{"formula": "La₂CdB₁₀O₁₉", "sg": "#5", "xc": "r2SCAN meta-GGA", "volume [Å³ per atom]": 10.3}
{"formula": "Mg₇IrPt₂", "sg": "#156", "xc": "r2SCAN meta-GGA", "interband ε2 (3 eV)": 7.8, "interband ε2 (5 eV)": 2.6}
{"formula": "CuHf₂F₁₁", "sg": "#15", "xc": "r2SCAN meta-GGA", "electron density of states mass [m_e]": 3.7, "effective density of conduction states at 300 K [per cm³]": 1.8e+20, "distance to the next conduction band of its spin [eV]": 0.00, "hole mass [m_e]": 4.8, "hole density of states mass [m_e]": 8.4, "effective density of valence states at 300 K [per cm³]": 6.1e+20}
{"formula": "Zn₂MnTaO₆", "sg": "#1", "xc": "r2SCAN+U", "mean Bader charge (Zn) [e]": 1.36, "mean Bader charge (Mn) [e]": 1.88, "mean Bader charge (Ta) [e]": 3.02, "mean Bader charge (O) [e]": -1.27}
{"formula": "TlAsI₄", "sg": "#15", "xc": "r2SCAN+rVV10", "mean Bader charge (Tl) [e]": 0.62, "mean Bader charge (As) [e]": 0.66, "mean Bader charge (I) [e]": -0.32}
{"formula": "IrB₃", "sg": "#194", "xc": "r2SCAN meta-GGA", "wavelength (dip in reflectance) [nm]": 420, "reflectance (dip in reflectance) [%]": 29}
{"formula": "Ag₅Al₂", "sg": "#2", "xc": "r2SCAN meta-GGA", "mean interband ε2 from 800 to 2500 nm": 27}
{"formula": "Cs₂TiW₃O₁₂", "sg": "#166", "xc": "r2SCAN meta-GGA", "nearest neighbours (W–O) [Å]": 1.87, "nearest neighbours (Ti–O) [Å]": 1.95, "nearest neighbours (Cs–O) [Å]": 3.21}
{"formula": "CrPd9Bi2", "sg": "P4/mmm", "xc": "r2SCAN meta-GGA", "largest spin moment within a sphere [μB]": 3.52}
{"formula": "MgZrPd2Sb2", "sg": "I-42d", "xc": "r2SCAN meta-GGA", "field gradient Vzz (Mg) [×10²¹ V/m²]": 0.054, "field gradient's asymmetry (Mg)": 0.00, "quadrupole coupling size (Mg) [MHz]": 0.260, "highest NQR line (Mg) [MHz]": 0.078, "field gradient Vzz (Zr) [×10²¹ V/m²]": -0.105, "field gradient's asymmetry (Zr)": 0.00}
{"formula": "double perovskite Sr₂YbIrO₆", "xc": "r2SCAN meta-GGA", "site moments (Yb) [μB]": 0.85, "site moments (Ir) [μB]": 0.89}
{"formula": "Hf₄CuInC₂", "sg": "#187", "xc": "r2SCAN meta-GGA", "states at the Fermi level per eV per atom of its element (Hf 5d)": 0.77, "states at the Fermi level per eV per atom of its element (Cu 3d)": 0.15, "states at the Fermi level per eV per atom of its element (In 5s)": 0.027, "states at the Fermi level per eV per atom of its element (In 5p)": 0.20, "states at the Fermi level per eV per atom of its element (C 2p)": 0.12}
{"formula": "WRhIr₂", "sg": "#38", "xc": "r2SCAN meta-GGA", "formation energy [eV per atom]": -0.35}
{"formula": "Y3NiIn2Ga3", "sg": "P-62m", "xc": "r2SCAN meta-GGA", "interband ε2 (0.5 eV)": 49, "interband ε2 (0.75 eV)": 32, "interband ε2 (1 eV)": 30, "interband ε2 (1.25 eV)": 35, "interband ε2 (1.5 eV)": 29, "interband ε2 (2 eV)": 19}
{"formula": "Fe₂AuCl₆", "sg": "#5", "xc": "r2SCAN+U+rVV10", "net spin moment (with spin-orbit coupling) [μB per formula unit]": 0.99}
{"formula": "CsInGe", "sg": "#129", "xc": "r2SCAN meta-GGA", "nearest neighbours (In–Ge) [Å]": 2.87, "nearest neighbours (Cs–Ge) [Å]": 3.65}